First-principles data

Q: What does HSE06-D3(BJ)//r2SCAN+rVV10 give for the etch step (*N)2(*NH)SiF + HCl(g) → (*N)(*NH)SiClF + *NH (HCl breaking the Si-N back bond (to *N)) on amorphous Si₃N₄ slab bearing 4.3 NH₂ and 4.3 NH per square nanometer of surface (at the Si that starts bonded to F at 1.61, N at 1.70, N at 1.78 and N at 1.82 Å, whose 1.78 Å bond breaks, 1.16 nm² cell) (remark: r2SCAN+rVV10 missed its lab check on barriers; a higher saddle may lie on the way; a proton is already shared or passed in the adsorbed state; its edge-sharing tetrahedra may be unusually reactive; one patch of a glass that a learned potential made; one site of one small amorphous model; the saddle covers only part of the step; the surface is metastable, as it has a lower form)?
A: The activation barrier relative to the adsorbed reactants is 1.46 eV.